Computed values

formula & system & functional & remark & result \\
\hline
amorphous HfO$_2$ film surface with an areal OH density of 6.7/nm² & reaction O-H* + HfCp2Me2 → O-Hf(C5H5)Me2* + CpH (HfCp2Me2 = bis(cyclopentadienyl)dimethylhafnium) at a full inhibitor layer of butanethiol (bound by BuSH + OH* → C4H9S* + H2O; 3.3 per nm²), less one molecule per cell,, surface cell area 1.19 nm², p = 10 Pa & transition-state theory on optB88-vdW//r²SCAN+rVV10 & not checked against measurements; one patch of a glass that a learned potential made; with estimated vibrations & log10 k$_{fwd}$ (k$_{fwd}$ in s⁻¹, adsorbed reactant) at 250 °C 0.4 \\
Lu/Ta-substituted TiO$_2$ with the α-PbO$_2$ crystal structure (1 Ti-site Lu and 1 Ti-site Ta per 8 f.u.) & most stable of the configurations tested, unstressed & r²SCAN+rVV10 & this method missed its lab check; functionals give different forms of the α-PbO2-type cell; these methods wrongly put other TiO2 phases below rutile; the α-PbO2-type cell's phonons weren't tested & energy with the rutile phase taken as zero -58.9 meV per formula unit \\